Simulation summary

MoHfCN (P3m1), biaxially strained by -2.4% in the (0001) plane / DFT-r2SCAN / cell length a: 3.041 Å / c-axis length: 5.632 Å / density ρ: 11.06 g/cc / average nearest-neighbor distance: 2.199 Å / shortest N–X distance (X in the first shell): 2.224 Å / longest N–neighbour distance in the first coordination sphere: 2.294 Å
ordered W0.8Mo0.2 (I4/m) / DFT-PBE / cell length a: 7.114 Å / c-axis length: 3.180 Å / density ρ: 17.16 g/cc / average nearest-neighbor distance: 2.753 Å
Bi2LaLi (P4/nmm) / DFT-r2SCAN / cell length a: 4.508 Å / c-axis length: 11.30 Å / density ρ: 8.154 g/cc / average nearest-neighbor distance: 3.083 Å / shortest Li–X distance (X in the first shell): 2.881 Å / longest Li–neighbour distance in the first coordination sphere: 3.699 Å
Bi4Fe3Y3 (Fdd2) / DFT-PBE / cell length a: 13.90 Å / length of lattice vector b: 14.04 Å / c-axis length: 9.897 Å